Calculated properties

TiN(001)/monoclinic ZrO2(010)/TiN(001) capacitor with excess oxygen (5.5 atoms/nm²), added Al atom (bonded to 2 O at 1.71 to 1.84 Å and 2 N at 1.90 to 1.91 Å; 1.0 Å outside the electrode's outer plane) at Al on Ti's site (1.0 Å outside the electrode's outer plane) in a stack
functional: LAK ΔSCF on r²SCAN geometries
remark: atoms' shifts narrowly missed their lab check; one small model of the interface; atoms move off their sites; the oxide's binding energies are probably too high
Al 2p BE (vs. E_F, calibrated to one measured line): 73.87 eV